{"formula": "Ag1 As1 Na2(110) surface", "sg": "Cmcm, no. 63", "xc": "r2SCAN+rVV10", "surface energy [J/m2]": 0.53}
{"formula": "rhodium vanadate", "sg": "P4̄2₁m, no. 113", "xc": "r2SCAN meta-GGA", "volume [Å³/atom]": 10.1}
{"formula": "Ir4 Sn6 Sr1", "sg": "I4̄2m, no. 121", "xc": "r2SCAN meta-GGA", "net moment [μB/atom]": 0.00}
{"formula": "trivanadium tetrasulfide", "sg": "C2/m, no. 12", "xc": "r2SCAN meta-GGA", "shear modulus [GPa]": 64, "Young's modulus [GPa]": 154}
{"formula": "F16 Sr3 Th3", "sg": "P31m, no. 157", "xc": "r2SCAN+rVV10", "volume [Å³/atom]": 14.3}
{"formula": "Ag31 Au1 F40 Li8(001) surface", "sg": "P1, no. 1", "xc": "r2SCAN meta-GGA", "remark": "may be polar", "surface energy [J/m2]": 0.39}
{"formula": "F1 Ge3 Ir1 O31 Sn12", "sg": "Fmm2, no. 42", "xc": "HSE06 hybrid DFT", "theoretical band gap [eV]": 1.06}
{"formula": "N4 Si2 W1", "sg": "P6̄m2, no. 187", "xc": "HSE06 hybrid DFT", "theoretical band gap [eV]": 2.51}
{"formula": "Au2 Ir1 Pd6 Zn9(110) surface", "sg": "Cmmm, no. 65", "xc": "r2SCAN meta-GGA", "surface energy [J/m2]": 1.40}
{"formula": "Ba3 C12 O2", "sg": "P3̄m1, no. 164", "xc": "r2SCAN meta-GGA", "bulk modulus [GPa]": 89}
{"formula": "Al2 Os1 Ru2 Ti1(112̄0) surface", "sg": "P3̄m1, no. 164", "xc": "RPBE", "adsorption energy of whole N2 in RPBE [eV]": -0.88}
{"formula": "samarium dititanate", "sg": "P2₁, no. 4", "xc": "r2SCAN meta-GGA", "energy of formation [eV/atom]": -3.63}
{"formula": "F1 H2 N1 Zn1", "sg": "P2₁2₁2₁, no. 19", "xc": "r2SCAN+rVV10", "density [g/cm³]": 3.58, "energy above competing phases [meV/atom]": -25, "cohesive energy [eV/atom]": 3.49}
{"formula": "TbZrB4", "sg": "P6/mmm", "xc": "r2SCAN+rVV10", "density [g/cm³]": 7.29, "states at Fermi level [per eV per atom]": 0.218}
{"formula": "As2 B4 O9", "sg": "P3, no. 143", "xc": "r2SCAN meta-GGA", "energy of formation [eV/atom]": -2.06}
{"formula": "MnNi2Pt3", "sg": "Cmmm", "case": "(010) surface", "xc": "r2SCAN meta-GGA", "surface energy [J/m2]": 2.27}
{"formula": "TiPd3", "sg": "P63/mmc", "case": "(10-13) surface", "xc": "r2SCAN meta-GGA", "work function [eV]": 4.60}
{"formula": "Au3 Cu1 In1 Pd5(221) surface", "sg": "C2/m, no. 12", "xc": "r2SCAN meta-GGA", "surface energy [J/m2]": 1.20}
{"formula": "Co4 Fe1 Mn3(110) surface", "sg": "P4/mmm, no. 123", "xc": "r2SCAN meta-GGA", "work function [eV]": 4.52}
{"formula": "Al1 O3 Rh1", "sg": "R3c, no. 161", "xc": "r2SCAN meta-GGA", "volume [Å³/atom]": 9.6}
{"formula": "Cd1 Nd5 Te4", "sg": "I4/m, no. 87", "xc": "r2SCAN+rVV10", "shear modulus [GPa]": 30, "Young's modulus [GPa]": 78}
{"formula": "Ni1 Pd5(100) surface", "sg": "P4/mmm, no. 123", "xc": "r2SCAN meta-GGA", "work function [eV]": 4.70}
{"formula": "Al1 Ni1 Sc1(112) surface", "sg": "Pnma, no. 62", "case": "nonmagnetic calculation", "xc": "r2SCAN meta-GGA", "work function [eV]": 4.06}
{"formula": "B4 Co2 V3(010) surface", "sg": "Immm, no. 71", "xc": "r2SCAN meta-GGA", "work function [eV]": 4.30}
{"formula": "B4 Hf1 Nb3 Re2(131) surface", "sg": "Amm2, no. 38", "xc": "r2SCAN meta-GGA", "surface energy [J/m2]": 3.27}
{"formula": "Be17 Nb2", "sg": "P6₃/mmc, no. 194", "xc": "r2SCAN meta-GGA", "shear modulus [GPa]": 155, "Young's modulus [GPa]": 342, "expt.": "Be17 Nb2 (hR19, R-3m): Young's modulus = 320 GPa; Be17 Nb2 (hR19, R-3m): shear modulus = 143 GPa"}
{"formula": "Cu1 La3 S7 Si1", "sg": "P6₃, no. 173", "xc": "HSE06 hybrid DFT", "energy of formation [eV/atom]": -1.85}
{"formula": "B31 manganese phosphide", "xc": "r2SCAN meta-GGA", "net moment [μB/atom]": 0.00, "expt.": "saturation moment per atom = 0.6 μB"}
{"formula": "Al1 Fe2 V1", "sg": "R3m, no. 160", "xc": "r2SCAN meta-GGA", "volume [Å³/atom]": 11.3}
{"formula": "zircon-type tantalum borate", "xc": "an optimally tuned hybrid with spin-orbit coupling", "theoretical band gap [eV]": 5.93}
{"formula": "sodium cerate", "sg": "C2/c, no. 15", "xc": "r2SCAN meta-GGA", "shear modulus [GPa]": 37, "Young's modulus [GPa]": 94}
{"formula": "In2 Si1 Te1", "sg": "I4̄2d, no. 122", "xc": "HSE06+D3", "energy of formation [eV/atom]": -0.07}